{"formula": "a-SiO2 slab with 4.1 surface OH per nm²", "case": "reaction [C2H3O2]* + AlMe2(OiPr) → Me* + [C2H3O2]AlMe(OiPr) (AlMe2(OiPr) = isopropoxodimethylaluminium) at a full inhibitor layer of acetic acid (bound by AcOH + OH* → C2H3O2* + H2O; 3.4 per nm²), less one molecule per cell,, supercell area of 1.45 nm²", "xc": "r2SCAN+rVV10", "remark": "not checked against measurements; a higher saddle may lie on the way; an unconfirmed saddle; one patch of a glass that a learned potential made; the slab has a lower form", "transition-state energy referenced to the reactants at infinite separation [eV]": 0.04, "transition-state energy relative to the adsorbed state [eV]": 1.48}